Computed values

| formula | case | functional | remark | ¹⁷O quadrupolar coupling constant C_Q [MHz] |
|---|---|---|---|---|
| InGaZnO₄ in the amorphous phase | O atom (bonded to 1 In, 1 Ga and 1 Zn; 2.98 Å from the defect) at an O vacancy (charge 0; the missing O was bonded to 2 In and 1 Zn; nearest metals Zn at 1.7 Å, In at 1.8 Å, In at 2.2 Å, Zn at 2.7 Å and Zn at 3.1 Å) | LAK on r2SCAN geometries | such values missed their lab check; a learned potential made the glass | 5.30 |